Calculated properties

LAK on r2SCAN geometries run on amorphous InGaZnO4 of low density (5.53 g/cm³), Ga atom (bonded to 4 O at 1.80 to 1.88 Å), defect-free, quenched sample 6 (remark: such values missed their lab check; a learned potential made the glass) finished: ⁷¹Ga quadrupolar coupling constant C_Q = 13.6 MHz